Computed values

According to HSE06, Ge2Si17 (Imma) has an E_f of 0.01 eV/atom.
According to r2SCAN+rVV10, CsPrMgTe3 (Cmcm) has a V/N of 39.1 A^3/atom.